First-principles data

Calculations on alpha-AlF3 with r²SCAN+SOC yield an energy separation of the spin-split valence bands of 0.00 meV, a k-linear spin-splitting coefficient of the valence band of 0.00 eV Å, a conduction-band spin splitting of 0.00 meV and a conduction-band spin-splitting constant α of 0.00 eV Å.
With r²SCAN+SOC, we obtain for Ga2SbS4 (P4/nnc) an energy separation of the spin-split valence bands of 0.00 meV, a k-linear spin-splitting coefficient of the valence band of 0.00 eV Å, a conduction-band spin splitting of 0.00 meV and a conduction-band spin-splitting constant α of 0.00 eV Å.